Formula & Space group & Theory & Result \\
\hline
K$_2$GeTe$_3$ & P-1, no. 2 & r²SCAN+rVV10 & electron occupation of the 3p subshell per potassium atom 6.0; occupied K 3p band center relative to the valence band maximum -13.53 eV; electron occupation of the 4s subshell per germanium atom 1.4; occupied Ge 4s band center relative to the valence band maximum -8.90 eV; electron occupation of the 4p subshell per germanium atom 2.5; electron occupation of the 5s subshell per tellurium atom 1.8 \\
thallium calcium iodide (TlCa$_3$I$_8$) & R-3m, no. 166 & r²SCAN+rVV10 & electron occupation of the 6s subshell per thallium atom 1.7; centre of gravity of the occupied Tl 6s states with respect to the Fermi energy -4.99 eV; electron occupation of the 6p subshell per thallium atom 1.3; electron occupation of the 5p subshell per iodine atom 5.5; centre of gravity of the occupied I 5p states with respect to the Fermi energy -2.07 eV \\
Zr3Ti2Ni3 & P63/mcm & DFT-r2SCAN & electron occupation of the 4d subshell per zirconium atom 3.1; centre of gravity of the occupied Zr 4d states with respect to the Fermi energy -1.86 eV; electron occupation of the 3d subshell per titanium atom 3.0; centre of gravity of the occupied Ti 3d states with respect to the Fermi energy -1.60 eV; electron occupation of the 3d subshell per nickel atom 8.7; centre of gravity of the occupied Ni 3d states with respect to the Fermi energy -2.42 eV \\
rubidium plutonium sulfide (Rb$_2$PuS$_3$) & C2/m, no. 12 & r²SCAN+rVV10 & electron occupation of the 4p subshell per rubidium atom 6.0; occupied Rb 4p band center relative to the valence band maximum -10.33 eV; electron occupation of the 6d subshell per plutonium atom 2.4; electron occupation of the 5f subshell per plutonium atom 5.0; occupied Pu 5f band center relative to the valence band maximum -1.22 eV; electron occupation of the 3p subshell per sulfur atom 4.8 \\